Calculated properties

Compound; System; Functional; Remark; E_slab+ads − E_slab − E_ads,free [eV]
HBr adsorbed on α-cristobalite SiO2(101) with 4.9 F per nm²; coverage 0.61 per nm², intact; ωB97M-V//r2SCAN+rVV10; not checked against measurements; -0.23
Al(OMe)3 adsorbed on hydroxylated α-Al2O3(0001), with 15.3 bridging OH per nm²; undissociated, 0.73 molecules/nm²; r2SCAN+rVV10; "not checked against measurements; counts from the monomer, though the vapour can be largely dimers"; -2.70